Calculated properties

compound & symmetry & system & functional & remark & result \\
\hline
Tb6ThSe8 & Cmcm & - & r²SCAN & - & crystal density 8.03 g/cm3; decomposition energy (negative if stable) 50 meV/atom; DOS(EF) 0.52 per eV per atom \\
Al₃Si₂AsS₂ (0001) & P3m1 & - & r²SCAN & - & surface energy σ 0.0 J/m2 \\
BeCoAlO₄ (0 1 0) & Pnma & no spin & r²SCAN & may be polar & surface energy σ 2.6 J/m2 \\
Sm2TiO5 & Pnma & - & HSE & - & volume per atom 14 Å3/atom \\
spinel trihafnium tetranitride & - & - & r²SCAN & - & ΔHf -1.9 eV atom⁻¹ \\
Li₇Ba₆Cu₃MgGe₄Si₂S₂₄ & P2 & - & r²SCAN & - & volume per atom 23 Å3/atom \\
CsSnTe₂ & P1̄ & - & HSE & - & theoretical band-gap energy 1.5 eV \\
NaAl₂SnP₃ & R3m & - & HSE & - & theoretical Eg (direct) 2.44 eV \\
GaRhO₃ & P6₃/mmc & - & r²SCAN & - & G 106 GPa; Young's modulus 275 GPa \\
Be3Al2C3 & Cm & (11-1) surface & r²SCAN & may be polar & surface energy σ 1.8 J/m2 \\
CuScS2 & P3m1 & (10-12) surface & r²SCAN & - & surface energy σ 0.6 J/m2 \\
Ca₃TeSeS & P3m1 & - & r²SCAN+rVV10 & - & volume per atom 27 Å3/atom \\
HgPtO₂ & P2₁/c & - & r²SCAN & - & G 26 GPa; Young's modulus 72 GPa \\
Sm₂Pt₃Ge₅ & Ibam & - & r²SCAN & - & G 44 GPa; Young's modulus 117 GPa \\
Sn5Ta4O15 & P-3m1 & (0001) surface, slab: large & the study of adsorption in HSE06+D4 (starting from r²SCAN's structures) & - & OH adsorption energy (HSE06+D4) 1.53 eV \\
Pb₇LaGdTh₇Cl₄₈ & P1 & - & r²SCAN+rVV10 & - & incompressibility 25 GPa \\
RbSr₄BiCu₂O₈ & P1̄ & - & r²SCAN & - & G 31 GPa; Young's modulus 77 GPa \\
LaAlBr₆ & C2/c & - & r²SCAN & - & net magnetic moment μ 0.0 μ_B/atom \\
LiSrAlN₂ & P2₁/c & - & DD-RSH-CAM with spin-orbit coupling & - & offset of the lowest direct gap above the band gap calculated with DD-RSH-CAM 0.07 eV \\
Si₄CS₆ & F4̄3m & - & r²SCAN+rVV10 & - & incompressibility 78 GPa \\
KCa₆O₆(O₂) & P2₁/c & - & r²SCAN+U & - & volume per atom 14 Å3/atom \\
VMnCo₃Si & R3m & - & r²SCAN & - & net magnetic moment μ 1.0 μ_B/atom \\
BaInI₃ & Pnma & - & r²SCAN & - & theoretical band-gap energy 3.3 eV \\
Y₂NiCrO₆ & P2₁/c & - & r²SCAN+U & - & net magnetic moment μ 0.0 μ_B/atom \\